Calculated properties

otherwise H-covered Si(110), reaction SiCl4(g) → SiCl3* + Cl* (dissociative adsorption) at two top atoms that surface each other across a trough (bare Si and bare Si), 1.25 nm² cell
functional: r2SCAN+rVV10
R(Si-Si) in the transition-state geometry, new bond: 3.36 Å
R(Cl-Si) in the transition-state geometry, new bond: 2.66 Å
transition-state interatomic distance of the Si–Cl bond broken in the reaction: 2.13 Å
lower bound on the magnitude of the imaginary frequency at the transition state: 123 cm⁻¹